PET-OMat-S+D3(BJ) (machine-learned potential) run on C5H8F4N2O (C2/c, No. 15), under 1 GPa finished: lowest optical phonon frequency at Γ (imaginary shown as negative) = 41.90 cm^-1
r2SCANh run on strontium niobium oxide SrNb6O16 (Amm2, No. 38) finished: average volume per atom = 12.8 Å³/atom
optB88-vdW run on WZnSi2 (I-4m2) finished: average volume per atom = 14.4 Å³/atom
r²SCAN run on strontium cobalt palladium oxide SrCoPdO6 (P-31m, No. 162), uniaxially strained by -2% along [0001] finished: unit-cell parameter a = 5.022 angstrom, lattice parameter c = 10.65 angstrom, volumetric mass density = 4.982 g/cm³, nearest-neighbor distance averaged over all atoms = 1.959 angstrom, minimum first-shell coordination distance d_min of Co = 1.846 angstrom, maximum first-shell bond length around cobalt = 1.846 angstrom